First-principles data

crystal; symmetry; method; remark; result
ordered Ga0.8In0.2; C2/m, monoclinic; r2SCAN; without LO-TO splitting; ω_max(Γ) 224 cm^-1
Ca2 Cu4 Se1 Te3; Cm, monoclinic; GLLB-SC; -; calculated E_g^dir 1.414 eV